Simulation summary

Compound & Space group & System & Functional & Remark & Result \\
\hline
amorphous gallium-zinc oxide (1:2 Ga:Zn) & - & O atom (bonded to 1 Ga and 3 Zn; 2.76 Å from the defect) at interstitial H (charge +1; as a hydroxyl; nearest metals Ga at 2.4 Å, Zn at 2.5 Å, Zn at 2.6 Å, Zn at 2.8 Å and Ga at 2.9 Å) & LAK on r2SCAN geometries & such values missed their lab check; a learned potential made the glass; includes a lasting rearrangement of the glass & ¹⁷O quadrupolar coupling constant C_Q -3.08 MHz \\
O vacancy near the SiO$_{2}$/4H-SiC(1$\bar{1}$00) interface & - & 0.4 Å into the amorphous SiO2 from interface 1, at a site bonded to 2 Si, Fermi level at the VBM of 4H-SiC, against O2 molecules & HSE06 & one site in one model; not checked against measurements & defect formation energy E$_{f}$ for q = +2 4.53 eV; defect formation energy E$_{f}$ for q = +1 5.18 eV; defect formation energy E$_{f}$ for q = 0 5.29 eV \\
bare Ir(111) & - & band of the rock of CH2 bonded to C and Ir (mixed with the rock of CH3 bonded to C; 2 modes per cell) at the reacting site after the step ZnEt* → Zn* + Et* (earlier: ZnEt2 dissociates at its bond to Et), 1.0 nm² cell & PBEsol & such values missed their lab check in r2SCAN+rVV10; the product may have lower forms & intensity-weighted band center in the harmonic approximation 623 cm⁻¹ \\
amorphous indium-zinc oxide (1:2 In:Zn) & - & Zn atom (bonded to 4 O; 3.73 Å from the defect) at interstitial H (charge -1; as H on metal; nearest metals Zn at 1.7 Å, Zn at 1.7 Å, Zn at 2.6 Å, Zn at 2.7 Å and Zn at 2.9 Å) & LAK on r2SCAN geometries & such values missed their lab check; a learned potential made the glass; usually not the lowest form at this charge; includes a lasting rearrangement of the glass & ⁶⁷Zn quadrupolar coupling constant C_Q -13.6 MHz \\
Al on Ta's site in a stack of amorphous SiO2 between TaN(001) electrodes with 4.0 more O per nm² & - & 2.1 Å from the electrode's outer plane at interface 1, at a site bonded to 5 N + 1 O, 8.0×10¹³ per cm² & LAK & one site in one model; the defect moves or rebonds away from this site; includes another atom's leaving its site; another form of the defect shifts it differently; only its sign was checked against measurements & electron Schottky barrier shift (positive if the effective work function rises) -1.30 eV \\
monoclinic ZrO2 & P21/c & Al on Zr's site next to Cl on O's site, charge -1, spin 1/2, on the O site with 3 Zr at a mean 2.09 Å, about C1 symmetry, nucleus: Zr with 6 O at 2.11 to 2.29 Å and 1 Cl at 2.52 Å, with the most spin & PBEsol on HSE06 geometries & hardly checked against measurements for such a metal; much of the isotropic part may be the PAW potential's error; the isotropic part is numerically unsure by about 3 MHz; the orbital term is left out, and may be large; the isotropic part lacks core polarization & isotropic hyperfine parameter a for zirconium-91 33.4 MHz \\
cobalt monosilicide & No. 198 & anti-site disordering, long-range order 0.90, with 1 for full order and 0 for random, initialized ferromagnetically, frozen ions, averaged over crystal directions & PBEsol + Kubo-Greenwood & not checked against measurements; unreliable and perhaps mostly an artifact, as the method gives even the perfect crystal a sizable resistivity; the host has few or slow carriers, so it may be off severalfold & residual resistivity ρ_↑ of the spin channel parallel to the initial magnetic moments 740 μΩ·cm; spin-resolved residual resistivity for spin opposite to the starting magnetization 650 μΩ·cm \\
decomposition of SiHCl$_{3}$* to SiCl$_{3}$* + H* over silicon-terminated tetragonal MoSi$_{2}$(112) with preadsorbed molybdenum (19.4 atoms/nm²) & - & 1.24 nm² surface supercell & RPBE//rev-vdW-DF2 & the path may rise further; only an estimate, as no saddle converged; further bonds break past the saddle & transition-state energy relative to the gas-phase reactant 0.31 eV \\